Simulation summary

Within rev-vdW-DF2, the reaction Al(acac)I2* → AlI2* + acac* on Al/Cu-terminated θ-CuAl2(101) (acac: acetylacetonate) (remark: this method missed its lab check; the path may rise further; only an estimate, as no saddle converged) is found to have a forward barrier E_a,fwd, referenced to the adsorbed reactant of 0.19 eV and a transition-state energy relative to the gas-phase reactant of -0.97 eV.
Within hybrid DFT (HSE06), La on Hf's site next to a vacancy of O in HfZrO4 in Pc (polar orthorhombic phase, Hf and Zr in alternate (001) planes, charge -2, spin 1/2, on the O site with 2 Hf and 1 Zr at a mean 2.11 Å, about C1 symmetry, nucleus: Hf with 6 O at 2.06 to 2.27 Å, 3.36 Å from the atom with the most spin) (remark: hardly checked against measurements for such a metal; the isotropic part lacks core polarization) is found to have an isotropic component of the ¹⁷⁷Hf hyperfine tensor of -24.8 MHz and a ¹⁷⁷Hf dipolar HFC A_dip (A∥ = A_iso + 2A_dip) of 2.39 MHz.
A surface Y atom (bonded to 6 O, and to Cl of the adsorbate; 1.4 Å below the adsorbate-free surface's top heavy atom) beside the adsorbed product of the step O-H* + TiCl4 → O-TiCl3* + HCl on hydroxylated bixbyite Y2O3(111), with 3.1 bridging OH per nm² (coverage 0.52 per nm²) was studied in HSE06 ΔSCF on r2SCAN+rVV10 geometries (remark: its lab check passed, but had no case like this; its calibration, in a metal, may not carry over; the product may have lower forms; less sure for a transition metal in a compound), where its Y 3d5/2 core-level binding energy (CLBE, from the surface's pre-adsorption vacuum level, aligned to one measured peak) equals 160.69 eV.
An O atom (bonded to 2 Ga and 1 Zn at 1.87 to 1.94 Å) in non-crystalline Ga-Zn oxide of metal composition Ga:Zn = 2:1 (pristine, quenched model 7) was studied in HSE06 on r2SCAN geometries (remark: such values missed their lab check; a learned potential made the glass), where its ¹⁷O quadrupole coupling constant (C_Q) equals 6.54 MHz.
polar orthorhombic HfO2 (space group Pca2_1) with 3.12% of the cations replaced by Ba and 3.12% by Mo (zero pressure, single Hf30BaMoO64 SQS realization, uniform (no nucleation or domain walls) switching via Pbcm with through-plane O displacement past the cations) was studied in DFT-PBEsol (remark: not checked against measurements), where its energy barrier to polarisation reversal, ΔE_b equals 146.3 meV per formula unit, its end-point energy difference of the switching path (final minus initial) at fixed dopant arrangement equals 1.6 meV per formula unit and its switched charge density along c divided by two (P_s) equals 68.1 μC cm⁻².
Within r2SCAN with HSE06 band edges, As(i) in Al3GaP4 in P-43m (chemically ordered alloy) (remark: a lower state may be missing; such peaks were too low in GaN) is found to have a vertical emission energy for radiative hole capture by the -1 state of 1.28 eV.
A surface Cu atom (bonded to 8 Cu, and to 2 C of the adsorbate; level with the adsorbate-free surface's top heavy atom; one of 2 alike) beside intact adsorbed aniline on bare Cu(100) slab (adsorbed at an areal density of 0.99/nm²) was studied in PBEsol ΔSCF on r2SCAN+rVV10 geometries (remark: its lab check passed, but had no case like this), where its binding energy of the Cu 2p3/2 photoemission line (zero at the Fermi level, calibrated using one measured line) equals 932.77 eV and its XPS chemical shift of Cu 2p3/2 from the substrate component equals -0.04 eV.
Ba(Zn) in Zn4SeS3 in P-43m (chemically ordered alloy) was studied in DD-RSH-CAM, where its ZPL energy for electron capture by the +1 charge state equals 3.35 eV, its Franck–Condon relaxation energy on electron trapping by the +1 charge state equals 0.67 eV, its average vibrational quantum for electron capture by a centre of charge +1 equals 27 meV, its HR factor S, lower limit (e⁻ capture, charge state +1) equals 24.9, its classical barrier for nonradiative electron capture in the +1 charge state equals 2.66 eV and its PL peak position for radiative electron capture by the +1 charge state equals 2.67 eV.
Within DFT (r2SCAN), Zn(Zr) in ZrSi2 in Cmcm is found to have a q_Bader(Zn) of 0.34 e, a local magnetic moment on Zn of 0 μ_B, an Ω_rel of 1.0 Å³ and a d_min(Zn-Si) of 2.38 Å.
gaseous SiH2(NMe2) (name: (dimethylamido)dihydridosilicon) was studied in binary-encounter-Bethe (BEB) theory on G0W0 levels//ωB97X-D3(BJ) (remark: this method missed its lab check), where its maximum total electron-impact ionization cross section equals 12.9 Å².
the product-side complex on the gas-phase ligand-exchange pathway from TiH3F + SiH4 to TiH4 + SiH3F (S = 0) was studied in ωB97X-D3(BJ), where its Si-F bond distance (bond that forms during the reaction) equals 1.61 Å and its Si–F Mayer BO (bond made in the reaction) equals 1.09.
An In atom (bonded to 6 O; 3.57 Å from the defect) at interstitial H (charge +1; as a hydroxyl; nearest metals In at 2.5 Å, In at 2.6 Å, Ga at 2.6 Å, Zn at 2.7 Å and In at 2.7 Å) in amorphous mixed oxide of indium, gallium and zinc in the atomic proportions 2:1:3 was studied in LAK on r2SCAN geometries (remark: such values missed their lab check, which had only other elements; a learned potential made the glass), where its ¹¹⁵In quadrupolar coupling constant C_Q equals 228 MHz.